DFT results

[HSE06 ΔSCF on r2SCAN+rVV10 geometries] Si(100)-p(2×2) (clean, buckled dimers), Si atom (in SiH3; bonded to 3 H, and to Si of the surface) of reacted SiH3(NMe2) (split into SiH3 (on Si) and C2H6N (on Si)), surface coverage 0.85 nm⁻² (remark: not checked against measurements; other products may be lower): core-level Si 2p3/2 binding-energy shift (relative to Si bonded to 3 H and N in gaseous SiH3(NMe2)) = -1.75 eV
[hybrid DFT (HSE06)] β-Ga2O3 in C2/m, vacancy on the Ga sublattice, charge -1, spin 1, on the Ga site with 4 O at a mean 1.84 Å, about C2h symmetry, nucleus: Ga with 6 O at 1.97 to 2.03 Å, part of the defect, 3.72 Å from the atom with the most spin (remark: the isotropic part lacks core polarization): smallest-magnitude principal value of the ⁶⁹Ga hyperfine tensor = -1.07 MHz, intermediate-magnitude principal value of the ⁶⁹Ga hyperfine tensor = -2.18 MHz, largest-magnitude principal value of the ⁶⁹Ga hyperfine tensor = -2.22 MHz